Simulation summary

## the reaction SiF4* → SiF3* + F* on Ir(100)
RPBE//rev-vdW-DF2 results
apparent activation energy relative to the gas-phase reactant: 1.34 eV

## monoclinic HfO$_2$ [P2$_1$/c, no. 14], ($\mathrm{F_{O}}$–$\mathrm{La_{Hf}}$) defect complex, charge -1, spin 1/2, on the O site with 3 Hf at a mean 2.08 Å, about C1 symmetry, nucleus: Hf with 6 O at 2.07 to 2.28 Å and 1 F at 2.12 Å, with the most spin
HSE06 hybrid DFT results
remark: hardly checked against measurements for such a metal; this charge is never the stable one; the orbital term is left out, and may be large; the isotropic part lacks core polarization
¹⁷⁷Hf A-tensor eigenvalue of smallest magnitude: 8.03 MHz
¹⁷⁷Hf A-tensor eigenvalue of intermediate magnitude: -10.7 MHz
¹⁷⁷Hf A-tensor eigenvalue of largest magnitude: -18.2 MHz

## the aqueous equilibrium [Pb(C2H4NO2)(H2O)3]⁺ + C2H4NO2⁻ ⇌ [Pb(C2H4NO2)2] + 3 H2O, ligand, in any protonation state: glycinate
ωB97M-V/C-PCM//B3LYP-D4 with no outer waters results
remark: the same calculation in ωB97M-V/SMD missed its lab check
binding constant expressed as log10 K at 25 °C: 12.8

## As vacancy plus H close to the interface between Al$_2$O$_3$ and the cation-terminated (001) face of In$_{0.5}$Ga$_{0.5}$As, 4.9 Å into the In0.5Ga0.5As from interface 1, the upper cation-terminated (001) face of In0.5Ga0.5As against Al2O3
r2SCAN meta-GGA results
remark: one site in one model; includes a wider rearrangement of the stack; not checked against measurements
ΔE$_{rxn}$ for passivation at E$_F$ = (E$_C$ + E$_V$)/2 of In$_{0.5}$Ga$_{0.5}$As (molecular H$_2$ reservoir, negative = exothermic): -0.15 eV

## HfZrO$_4$ [Pc, no. 7], ($\mathrm{Ga_{Hf}}$–$\mathrm{Y_{Hf}}$) defect complex, polar orthorhombic phase, Hf and Zr in alternate (001) planes, charge -1, spin 1/2, about C1 symmetry, nucleus: O with 1 Hf at 2.05 Å, 1 Ga at 2.10 Å, 1 Zr at 2.19 Å and 1 O at 2.33 Å, 2.33 Å from the atom with the most spin
r2SCAN on HSE06 geometries results
remark: a lower, rearranged state exists
quadrupolar coupling constant χ of oxygen-17: -4.15 MHz
∫(ρ↑ − ρ↓) dV over the atom's Voronoi cell: 0.301 electrons

## wurtzite GaN [P63mc], As on N's site next to Mn on Ga's site, charge -1, spin 5/2, about C3v symmetry, nucleus: N with 4 Ga at 1.96 to 1.99 Å, 2.68 Å from the atom with the most spin
r2SCAN on HSE06 geometries results
quadrupolar coupling constant C$_Q$ for nitrogen-14: 0.11 MHz
∫(ρ↑ − ρ↓) dV over the atom's Voronoi cell: 0.048 electrons

## B3 (zinc blende) Zn$_{0.67}$Mg$_{0.33}$O containing 8.33 at.% substitutional Na (cation-site basis) and 4.17% compensating V_O (O-site basis), stress-free, one quasi-random Zn28Mg16Na4O46 cell
r2SCAN meta-GGA results
remark: not checked against measurements
total energy relative to the wurtzite structure: 40.0 meV per formula unit

## fluorinated wz-ZnO(10$\bar{1}$0) (11.9 F/nm²) with adsorbed WCl$_5$, coverage 0.75 per nm², intact
r2SCAN+rVV10 results
remark: partly dissociated, with a bond stretched by over 18%; the surface is metastable, as it has a lower form; at best metastable, as a reacted form is lower in r2SCAN+rVV10; a bond of the surface opens
d$_{min}$(Cl_ads-Zn_surf): 2.32 angstrom
d$_{min}$(W_ads-O_surf): 1.83 angstrom
largest Δr(W–Cl) upon adsorption: 0.496 angstrom

## low quartz (SiO$_2$), $\mathrm{B_{i}}$, net spin 1 μB at charge 0 and 0 μB at charge -1, in a metastable form at charge -1
r2SCAN + one-dimensional multiphonon theory with HSE06 coupling results
remark: one charge is never the lowest (negative U); a lower electronic state was found; one vibration describes it poorly; such values missed their lab check badly, and real capture can be far faster
direct multiphonon electron capture cross-section at 300 K, charge state 0: 1.2e-18 cm²

## amorphous In-Zn-O with In:Zn = 1:1, O atom (bonded to 2 In and 1 Zn; to 2 In and 2 Zn without the defect; 3.47 Å from the defect) at an O vacancy with one H 2.0 Å away (charge -1; as H on metal; the missing O was bonded to 1 In and 3 Zn; the metals nearest to the vacant site are In at 1.6 Å, Zn at 1.9 Å, Zn at 2.1 Å, Zn at 2.6 Å and Zn at 3.3 Å)
r2SCAN meta-GGA results
remark: not checked against measurements; a learned potential made the glass; it may ionize in a larger cell; metals trap two of the electrons, and in HSE06 such forms are almost never as stable as charge +1; without the cell's charged background, about 0.2 eV higher per unit of positive charge; with the core hole its sign may differ
O 1s binding energy shift without final-state effects, relative to the O average in the defect-free film: -0.21 eV
initial-state O 1s core-level binding energy shift relative to the same atom in the defect-free structure: -0.34 eV

## oxygen interstitial close to the amorphous HfO$_2$/amorphous InGaZnO$_4$ interface, 0.7 Å into the amorphous InGaZnO4 from interface 1, bonded to 1 In + 1 O at charge +1, bonded to 1 Ga + 1 In + 1 Zn at charge -2, Fermi level at the VBM of amorphous InGaZnO4, against O2 molecules
HISS results
remark: one site in one model; includes a wider rearrangement of the stack; the defect moves or rebonds away from this site; not converged with the cell's size; its depth differs with its charge; not checked against measurements
E$_{form}$(q = -2): 6.52 eV

## InGaZnO$_4$ quenched into the amorphous state at 3 K ps⁻¹, In atom (with a share of the trapped electrons; neighbours O at 2.09, 2.17 and 2.18 Å; nearest metal In at 2.84 Å; 2.15 Å from the defect) at an O vacancy holding one H (charge -1; as H on metal; the missing O was bonded to 2 In and 2 Zn; nearest metals In at 1.7 Å, Zn at 1.9 Å, In at 2.1 Å, Zn at 2.4 Å and Ga at 3.4 Å)
r2SCAN meta-GGA results
remark: such values missed their lab check, which had only other elements; a learned potential made the glass; it may ionize in a larger cell; metals trap two of the electrons, and in HSE06 such forms are almost never as stable as charge +1
quadrupole coupling constant C_Q of ¹¹⁵In: 321 MHz
EFG asymmetry parameter η: 0.70

## amorphous Ga-Zn-O with Ga:Zn = 1:5, Zn atom (bonded to 4 O; 3.94 Å from the defect) at an O vacancy (charge 0; the missing O was bonded to 1 Ga and 3 Zn; nearest metals Zn at 1.4 Å, Zn at 1.8 Å, Zn at 1.9 Å, Ga at 3.0 Å and Zn at 3.4 Å)
LAK on r2SCAN geometries results
remark: such values missed their lab check; a learned potential made the glass; includes a lasting rearrangement of the glass
electric quadrupole interaction constant C_Q(⁶⁷Zn): 18.8 MHz

## otherwise clean AlAs(110), reaction H* + H* → H2(g) (recombinative desorption) at two top atoms that face each other across a trough (Al-H and As-H), 1.36 nm² cell
r2SCAN+rVV10 results
ZPE correction to the activation barrier: -0.10 eV
ZPE correction to the reaction energy, to the separated products: -0.11 eV

## ZB GaAs, $\mathrm{P_{i}}$, charge -1, no free-carrier scattering, 1e20 defects/cm³
PBEsol (partly with r2SCAN force constants) + T-matrix and Boltzmann transport results
remark: the same calculation in r2SCAN missed its lab check on dopants that give free carriers; the defect's scattering is probably a little low; from a small supercell, whose images affect the defect strongly
lattice thermal conductivity κ$_L$ at 300 K for a boundary mean free path of 20 nm: 4.38 W m-1 K-1
lattice thermal conductivity κ$_L$ at 300 K for a boundary mean free path of 100 nm: 7.39 W m-1 K-1
lattice thermal conductivity κ$_L$ at 300 K for a boundary mean free path of 1000 nm: 11.1 W m-1 K-1

## V_O near the a-La$_2$O$_3$/a-SiO$_2$ interface, 4.9 Å into the amorphous La2O3 from interface 1, at a site bonded to 4 La
HSE06 hybrid DFT results
remark: one site in one model; the carrier is trapped on other atoms nearby
M$_{tot}$ (spin) for charge state -1: 1 μ_B
nearest La–La spacing across the vacancy for q = -1: 4.65 angstrom
largest Hirshfeld atomic magnetic moment, on La, in charge state -1: 0.22 μ_B